First-principles data

r²SCAN gives Ba₃MgZn₂Si₃ [P6̄2m, no. 189] an E_form of -0.42 eV/atom.
r2SCAN+U predicts that Fe₂VO₃F₃ [P1, no. 1] has an E_form of -2.28 eV/atom.
HSE06+D3 predicts that BaHfI6 [P312] has a V/N of 44.0 Å^3/atom.
r²SCAN predicts that Cs₂ClF₂ [I4/mcm, no. 140] has a density of 3.68 g/cm³, an E_hull (compound itself excluded from the hull) of 101 meV/atom and a crystal binding energy relative to isolated atoms of 3.13 eV/atom.
r²SCAN gives NbAl3 [I4/mmm] an E_form of -0.40 eV/atom.
HSE predicts that KY₅Ag₄O₁₀ [R3̄m, no. 166] has a calculated Eg of 3.93 eV.
HSEsol predicts that NaCuSe [P4/nmm, no. 129] has a calculated Eg of 1.17 eV.
r²SCAN predicts that TiNbSn [P63/mmc] has a V/N of 18.9 Å^3/atom.
r²SCAN predicts that Li₃BiN₂ [Cm, no. 8] has a calculated Eg of 1.65 eV.
r²SCAN predicts that LiLaSiO4 [P21/c] has an E_form of -3.23 eV/atom.
GGA-PBE gives NaIr₃O₄ [Pm3̄n, no. 223] an E_form of -0.65 eV/atom.
r2SCAN+rVV10 predicts that Ca(OH)2·H2O [C2/m] has a net magnetization of 0.00 μ_B/atom.
HSE06+D3 predicts that KPbNbTcO₆ [F4̄3m, no. 216] has a net magnetization of 0.00 μ_B/atom.
r²SCAN gives SrCuSi₂O₆ [P4/m, no. 83] a maximum local magnetic moment of 0.67 μB, a magnetisation μ0M of 0.00 T and an energy by which FM order is favored over the best competing order of -7 meV per magnetic atom.
GGA-PBE predicts that Cu3Au-type Ni₃Pt has a density of 12.62 g/cm³, an E_hull (compound itself excluded from the hull) of -23 meV/atom, a crystal binding energy relative to isolated atoms of 5.02 eV/atom and a total density of states (TDOS) at EF of 1.71 per eV per atom.
r²SCAN predicts that MnTaN₂ [R3̄m, no. 166] has a maximum local magnetic moment of 4.00 μB, a magnetisation μ0M of 1.11 T, an abs(P(EF)) of 46 % and an energy by which FM order is favored over the best competing order of 31 meV per magnetic atom.
r²SCAN predicts that chalcopyrite LiInSe₂ has a density of 4.41 g/cm³ and a crystal binding energy relative to isolated atoms of 3.31 eV/atom. When LiInSe2 (orthorhombic, Pna21) is measured, the density is 4.47 g/cm³.
r2SCAN+rVV10 gives K4Zn3Ga2Sb3 [P-6m2] a V/N of 30.2 Å^3/atom.
r²SCAN predicts that NaSrAgC4 [R3m] has a net magnetization of 0.00 μ_B/atom.
r²SCAN predicts that SrLaNi10 [P6/mmm] has a maximum local magnetic moment of 0.56 μB, a magnetisation μ0M of 0.30 T, an abs(P(EF)) of 62 % and an energy by which FM order is favored over the best competing order of 13 meV per magnetic atom.
r²SCAN predicts that MgZr₂In₇ [P4/mmm, no. 123] has a V/N of 22.4 Å^3/atom.
r²SCAN gives Mn₃Sn [Pm3̄m, no. 221] a density of 6.94 g/cm³, a crystal binding energy relative to isolated atoms of 3.29 eV/atom and a total density of states (TDOS) at EF of 0.508 per eV per atom.
r²SCAN gives Pd₂NiSi [Pnma, no. 62] a net magnetization of 0.00 μ_B/atom.
HSE predicts that KDyO2 [R-3m] (remark: 4f moments left out) has a net magnetization of 0.00 μ_B/atom.